DFT results

Q: What does r²SCAN+rVV10 give for KTaO₃ perovskite ((001) film at +3% biaxial strain, space group Amm2) (remark: not checked against measurements)?
A: The calculated band-gap energy is 3.0 eV.

Task: estimate the CCSD(T)//ωB97X-D3(BJ) result for the gas-phase dissociative ionization e⁻ + BH2(NHMe) → BH2⁺ + NHMe + 2 e⁻ (remark: not checked against measurements).
Answer: minimum energy thermochemically required for the reaction at 0 K 14.07 eV